Calculated properties

optB88-vdW on rev-vdW-DF2 geometries run on clean aluminum (111) surface, ordered monolayer of the carboxylic acid C8H8O2 (R-COOH → RCOO* + ½ H2, R = benzyl), 4.15 molecules per nm², 2 per cell (remark: not checked against measurements; noisy by about 0.05 eV) finished: bare-surface work function Φ0 = 4.22 eV
r²SCAN+rVV10 on rev-vdW-DF2 geometries run on bare Ir(111), ordered monolayer of the thiol C12H23F3S (R-SH → RS* + ½ H2, R = 12,12,12-trifluorododecyl), 3.93 molecules per nm², 1 per cell (remark: not checked against measurements) finished: bare-surface work function Φ0 = 5.63 eV